Computed values

Within DLPNO-CCSD(T)/CBS//B3LYP-D4 plus ωB97M-V/SMD solvation, HF₂⁻-mediated Si–N bond breaking in the Si(NH₂)₃-NH₂ cluster model of silicon nitride in water (1 supplementary explicit water, [etchant] 1 mol/L, associative route offered as an alternative to the lowest one found) (remark: this method missed its lab check; with so few waters the barrier may be far off; ωB97M-V's Si-N barriers are far below those from measured etch rates) is found to have a Gibbs energy barrier at 25 °C (largest rise from the reactants or any minimum reached first) of 64.5 kJ/mol.

the gas-phase abstraction Ru(EtCp)2 + F → Ru(cyclo[C(CH2CH2)CHCHCHCH])(EtCp) + HF was studied in ωB97X-D3(BJ), where its reaction entropy at 298 K and 1 bar equals 26.1 J/(mol K) and its zero-point contribution to the reaction enthalpy equals -15.2 kJ/mol.

the gas-phase reaction Ru(C2H5)Cp(CO)2 + Si(OH)(OSiH3)3 → Ru(OSi(OSiH3)3)Cp(CO)2 + C2H6 (second reactant: a molecular model of a lone silanol; surface modeled: silica) was studied in ωB97X-D3(BJ), where its Ru-C distance (reacting bond in the first reactant) equals 2.13 Å, its Ru-C Mayer bond order (reacting bond in the first reactant) equals 0.91, its Hirshfeld charge on the Ru in the first reactant equals 0.33 e, its H-O distance (reacting bond in the second reactant) equals 0.96 Å and its H-O Mayer bond order (reacting bond in the second reactant) equals 0.93.

the homogeneous gas-phase protolytic reaction between SiBr₃F and HF producing SiBr₂F₂ and HBr was studied in ωB97X-D3(BJ), where its reaction entropy at 298 K and 1 bar equals 6.4 J/(mol K) and its zero-point contribution to the reaction enthalpy equals -3.7 kJ/mol.

Within harmonic transition-state theory on optB88-vdW//rev-vdW-DF2, the reaction ZrF4* + Al* → ZrF3* + AlF* on Al-terminated D023-ZrAl3(110) (remark: the same calculation in rev-vdW-DF2 missed its lab check on barriers; the saddle is only one stage's, and another may be higher; DFT didn't follow the whole path) is found to have a log10 of the forward rate constant in s⁻¹ (200 °C, per site at unit coverages) of -0.5, a log10 of the forward rate constant in s⁻¹ (300 °C, per site at unit coverages) of 1.8, a log10 of the forward rate constant in s⁻¹ (400 °C, per site at unit coverages) of 3.5 and a log10 of the backward rate constant in s⁻¹ (300 °C, per site at unit coverages) of 9.5.

Within hybrid DFT (HSE06), Al on Ga's site in ZnInGaO4 [R3m] (remark: this charge state isn't settled) is found to have a distance from the Al atom to its nearest neighbour, O (charge +2) of 1.75 Å and a displacement of the Al atom from the lattice site (charge +2) of 0.31 Å.

Within harmonic transition-state theory on RPBE//rev-vdW-DF2, the reaction Rh(MeCp)(chd)* → Rh(chd)* + (MeCp)* on Rh(111) precovered with 7.6 CO per nm² (1.57 nm² cell, chd: 1,3-cyclohexadiene) (remark: any barrier to entering the layer is left out; the saddle is mainly another motion than the bond's breaking; may be too fast, as any rise to the separated fragments isn't counted) is found to have a log10 of the reaction probability per collision from the gas (300 °C, if the layer doesn't block it) of -18.0.

Within hybrid DFT (HSE06), a vacancy of O next to interstitial H in alpha-quartz SiO2 [P3221] (net spin 0 μB at charge +1 and 1 μB at charge 0) (remark: one charge is never the lowest (negative U); one vibration describes it poorly; such values missed their lab check) is found to have a Huang Rhys factor (charge +1, from the geometry of charge 0) of 81, an effective phonon energy (charge +1, along the +1/0 configuration coordinate) of 33 meV, an effective phonon energy (charge 0, along the +1/0 configuration coordinate) of 18 meV and an emission width at 0 K (hole capture at charge 0) of 0.55 eV.